Calculated properties

Task: estimate the HSE06 on r2SCAN geometries result for an O atom (bonded to 2 In, 1 Ga and 1 Zn; 2.49 Å from the defect) at interstitial H (charge +1; as a hydroxyl; nearest metals Ga at 2.5 Å, In at 2.6 Å, In at 2.8 Å, Zn at 2.8 Å and Ga at 2.8 Å) in amorphous InGaZnO4 (remark: such values missed their lab check; a learned potential made the glass; the sign means little, as η is near 1).
Answer: ¹⁷O NMR quadrupolar coupling parameter C_Q 3.12 MHz

Task: estimate the optB88-vdW//r2SCAN+rVV10 result for tricarbonyl(trimethylenemethane)ruthenium adsorbed on a full inhibitor layer of butylphosphonic acid (bound by BuPO3H2 → PC4H10O3* + H*; 3.8 per nm²), less one molecule per cell, on clean (001) surface of C54-TiSi2 (1.57 nm² of surface per supercell) (remark: not checked against measurements; the slab has a lower form).
Answer: energy of molecular adsorption, with negative values meaning bound -1.01 eV

Task: estimate the PBEsol result for polar orthorhombic Hf0.5Zr0.5O2 (space group Pca2_1) with 3.12% of the cations replaced by Al and 1.56% of the anions replaced by F (fully relaxed at zero stress, one Zr16Hf15AlO63F special quasirandom structure, uniform switching path that exchanges the polar and spacer layers) (remark: the same calculation in r2SCAN+rVV10 missed its lab check; another path to the same state is lower; real films switch at far lower fields).
Answer: intrinsic coercive field for forward switching, from the steepest slope of the energy path 15.2 MV/cm and Ec (intrinsic, max. path slope, backward) 13.2 MV/cm

Q: What does PBEsol + Landauer transport give for the Σ7 (321)[-111] symmetric tilt grain boundary in bcc Nb (remark: the same calculation in r2SCAN missed its lab check)?
A: The RA is 0.604 fΩ m², the 1 − T̄ (T̄ = mean electron transmission probability) is 53.4 % and the specific Landauer conductance (per unit area) is 0.8845 ×10¹⁵ S/m².

Q: What does r2SCAN+rVV10 give for BBr3/Cu(111), clean surface (non-dissociative adsorption, θ = 1.14 nm⁻²) (remark: at best metastable, as a reacted form is lower in r2SCAN+rVV10)?
A: The net atoms-in-molecules (Bader) charge on the adsorbate is -0.60 e and the adsorbate-induced work-function shift, Δφ is -0.20 eV.

Task: estimate the PBE0-D3(BJ)//ωB97X-D3(BJ) result for the gas-phase dissociative ionization e⁻ + Ge(OEt)2 → Ge(OEt) + OEt⁺ (rearranged) + 2 e⁻ (remark: not checked against measurements).
Answer: reaction threshold energy from thermochemistry at 0 K 10.14 eV

Q: What does r2SCAN ΔSCF give for the O atom (of those within 4 Å) whose 1s level changes most at an O vacancy holding one H (charge -1; with two electrons trapped on metals) in amorphous In-Ga-Zn-O (In:Ga:Zn = 4:2:3) (remark: not checked against measurements; a learned potential made the glass; most sites may ionize in a larger cell; some sites include a lasting rearrangement of the glass; most sites are probably less stable than at charge +1)?
A: The 1σ of the O 1s CLS (N = 15 sites) is 0.55 eV.

Task: estimate the optB88-vdW//rev-vdW-DF2 result for the surface reaction CHCCHCHCC* + O* ⟶ CCCHCHCC* + OH* on the Mo(110) slab (remark: not checked against measurements).
Answer: reaction energy with each species adsorbed separately 1.19 eV

Task: estimate the r2SCAN result for the asymmetric 76° grain boundary (-1 -5 2)/(-1 1 0) in C49 ZrSi2.
Answer: site-to-nucleus distance of the largest interstitial site 2.47 Å

Task: estimate the r2SCAN+rVV10 on r2SCAN geometries result for one excess Mo atom in amorphous carbon hydrogenated to 36 at.% H (EF at midgap) (remark: not checked against measurements; the glass is a bond-switching model; no lower charge was tried; an electronic state is unsure).
Answer: thermodynamically stable charge state 0.00 e

Q: What does rev-vdW-DF2 with spin-orbit coupling give for a rhombohedral-stacked MoSe2 bilayer in the AbA BcB configuration (out-of-plane pressure of 2 GPa, stacking labeled bottom to top, anions in uppercase) (remark: not checked against measurements)?
A: The Γ-point valence band edge referenced to the upper vacuum level is -5.208 eV, the layer-projected weight of the valence band maximum (VBM) on layer 1 from the bottom is 46 %, the layer-projected weight of the valence band maximum (VBM) on layer 2 from the bottom is 54 %, the conduction band edge at a fraction 0.56 of the path from Γ to K with respect to the vacuum level above the slab is -4.225 eV, the layer 1 contribution to the CBM (layers counted from the bottom) is 61 % and the layer 2 contribution to the CBM (layers counted from the bottom) is 39 %.

Task: estimate the ωB97M-V//r2SCAN+rVV10 result for the reaction N-H* + MoO2Br2 → N-MoOBr2(OH)* on AlN(0001) with a mixed 3:1 NH2:NH3 termination, one group on every top Al atom (1.00 nm² of surface per supercell) (remark: r2SCAN+rVV10 missed its lab check on barriers; a lower path may exist; a proton moves first, over the path's highest saddle; the polar slab has an unscreened field).
Answer: transition-state energy of a proton's move on adsorption (relative to the separated reactants) 0.06 eV

Q: What does r2SCAN + dilute-defect thermodynamics give for ScSi [Cmcm] (0.2 at.% Sc-rich) (remark: this method missed its lab check on diffusion in compounds; a lower path may exist)?
A: The Q_eff ∥ c (300 °C, Si antisite-vacancy pair, formation + migration) is 11.62 eV.

Task: estimate the RPBE//r2SCAN+rVV10 result for Cl-terminated Si(111) (one Cl per top Si atom) with 3.5 Cl per nm² additionally adsorbed (periodic surface cell, 1.15 nm² in area) (remark: a rebuilt layer, which a real surface needn't reach; r2SCAN+rVV10 missed its lab check on level shifts).
Answer: change in the vacuum level from the unmodified surface, with potentials aligned deep in the slab 0.22 eV

Q: What does r2SCAN give for Ta_i migration in wurtzite GaN [P6_3mc] (path: the lowest for long-range travel within one plane, charge +2) (remark: a rival form or path lies close; the supercell may bias an open shell's anisotropy; not checked against measurements)?
A: The strain derivative of the migration barrier for biaxial strain in the (001) plane (tensile positive) is -105 meV/%, the min. dE_m/dε over orientations (uniaxial stress ∥ [100], tensile ε > 0) is -97 meV/% and the maximum strain derivative of the migration barrier over orientations, uniaxial stress along [100] (tensile strain positive) is 68 meV/%.

Task: estimate the ωB97X-D3(BJ) result for gaseous ScCl2Br⁺ (doublet, cation of: bromodichloroscandium).
Answer: zero point energy (ZPE) 0.092 eV

Q: What does r2SCAN molecular dynamics give for one impact of a neutral 25 eV Ar atom on bare m-HfO2(-111) surface (projectile launched perpendicular to the surface, aimed to miss oxygen 1.2 Å deep by 0.80 Å and hafnium 1.2 Å deep by 1.59 Å, 0 K substrate, depths taken from the highest host atom, negative above it) (remark: one trajectory, not a mean)?
A: The r(projectile–nearest atom) at t = 36.4 fs is 1.84 Å, the r(projectile–nearest atom) at t = 52.4 fs is 2.07 Å, the r(projectile–nearest atom) at t = 101 fs is 2.64 Å, the r(projectile–nearest atom) at t = 131 fs is 3.51 Å, the r(projectile–nearest atom) at t = 146 fs is 3.97 Å and the r(projectile–nearest atom) at t = 176 fs is 4.17 Å.

Q: What does harmonic transition-state theory on r2SCAN+rVV10//rev-vdW-DF2 give for the reaction Al(CH3)2* + ScCl3* → Al(CH3)2Cl* + ScCl2* on Al/Sc-terminated Al3Sc(111) (remark: the same calculation in rev-vdW-DF2 missed its lab check on barriers; the saddle is only one stage's, and another may be higher; DFT didn't follow the whole path)?
A: The lg(kf/s⁻¹) at 200 °C, site-normalised, unit coverages is 0.6, the lg(kf/s⁻¹) at 300 °C, site-normalised, unit coverages is 2.6, the lg(kf/s⁻¹) at 400 °C, site-normalised, unit coverages is 4.1 and the log10 of the reverse rate constant in s⁻¹ at 300 °C, per site at unit coverages is 10.0.

Task: estimate the r2SCAN+rVV10//rev-vdW-DF2 result for CCHCH2CHCCHCH2CO* → CCHCH2CHCCCH2CO* + H* on Ir(111) (remark: the same calculation in rev-vdW-DF2 missed its lab check).
Answer: activation energy (Ea) relative to the adsorbed reactant state 0.69 eV

Task: estimate the harmonic transition-state theory on r2SCAN+rVV10//rev-vdW-DF2 result for the ligand detachment step from Zn(C2H5)(hfac)* to Zn(C2H5)* + hfac* at the Rh(111) surface (hfac: hexafluoroacetylacetonate) (remark: the same calculation in rev-vdW-DF2 missed its lab check on barriers; the slab's lower magnetic state isn't used).
Answer: log10 k_fwd (s⁻¹) at 200 °C 9.2, log10 k_fwd (s⁻¹) at 300 °C 9.9, log10 k_fwd (s⁻¹) at 400 °C 10.3, log10 of the reverse rate constant in s⁻¹ at 300 °C, per site at unit coverages 11.5 and log10 of the fraction of gas-phase collisions with the surface that lead to reaction at 300 °C 0.0

Task: estimate the r2SCAN+rVV10 result for wurtzite Al0.75Sc0.25N with Ti on 8.33% of the cation sites and C on 8.33% of the anion sites (stress-free, one quasi-random Al32Sc12Ti4C4N44 cell, single domain) (remark: this method missed its lab check).
Answer: piezoelectric modulus d33 20.5 pm/V, piezoelectric modulus d31 -7.2 pm/V, piezoelectric modulus d15 -1.9 pm/V and d33,f of a substrate-clamped film along the c axis 11.81 pm/V

Task: estimate the r2SCAN ΔSCF on r2SCAN+rVV10 geometries result for a C atom (in C11H13Hf; bonded to 3 H and Hf) of reacted HfCp2Me2 (split into C11H13Hf (on O) and CH3 (on Ru)) on Ru(0001) with a quarter monolayer of atomic oxygen adsorbed at hcp hollows in a (2×2) arrangement (coverage 0.99 × 10¹⁴ cm⁻²) (remark: its lab check passed, but had no case like this; other products may be lower).
Answer: C 1s binding energy (referenced to the Fermi level, calibrated to one measured line) 282.65 eV

Task: estimate the PBEsol result for diffusion of the Mo self-interstitial along the (112)[1-10] symmetric tilt grain boundary in C11b MoSi2 (remark: not checked against measurements; a path might leave an antisite behind).
Answer: Em along [11-1] 2.81 eV, minimum migration barrier over directions, relative to the bulk value 1.18 eV and migration barrier in the easiest direction minus the bulk's, plus the segregation energy -5.02 eV

Task: estimate the PBEsol result for interstitial Ca in β-Si3N4 [P63/m] (in the lowest form on its migration path) (remark: not checked against measurements).
Answer: lowest diagonal component of the elastic dipole tensor in its principal axes, for charge state +2 and a Fermi level at the valence band edge (positive if it swells the crystal) -2.7 eV, middle of the three eigenvalues of the elastic dipole P, charge state q = +2, Fermi level pinned at the VBM, P > 0 for expansion 10.4 eV and highest principal component of the elastic dipole tensor, P_max (charge state +2, Fermi level at the valence band maximum, positive for expansion of the host) 10.4 eV